Calculated properties

We ran DD-PBE0 on HSE06 geometries on the vacancy-H pair (V_{O}–H_{i}) in alpha-quartz SiO2 (charge 0, spin 1/2, about C1 symmetry, nucleus: H with 1 Si at 1.45 Å, part of the defect, 2.79 Å from the atom with the most spin) (remark: this charge is never the stable one) and found that its ¹H isotropic hyperfine coupling constant is 0.91 MHz, its axial component b of the ¹H hyperfine tensor (with A∥ = a + 2b) is 1.52 MHz and its net spin within the atom's Voronoi cell is 0.001 electrons.

We ran PBEsol on HSE06 geometries on interstitial H next to interstitial N in wurtzite AlN (P63mc) (charge -1, spin 1/2, about Cs symmetry, nucleus: H with 1 N at 1.01 Å, part of the defect, 2.81 Å from the atom with the most spin) (remark: this charge is never the stable one) and found that its ¹H isotropic hyperfine coupling constant is 71.7 MHz, its axial component b of the ¹H hyperfine tensor (with A∥ = a + 2b) is -7.60 MHz and its net spin within the atom's Voronoi cell is 0.064 electrons.